First-principles data

| compound | symmetry | method | E_form [eV per atom] |
|---|---|---|---|
| Bi2PdHfO6 | Ima2 | r2SCAN+rVV10 | -1.87 |
| AlMoO3(PO4) | P1, No. 1 | r2SCAN+rVV10 | -2.54 |
| Sr2LaO3 | C2/m, No. 12 | r2SCAN | -2.97 |
| ZrNbMoS5 | Cm, No. 8 | r2SCAN+rVV10 | -1.38 |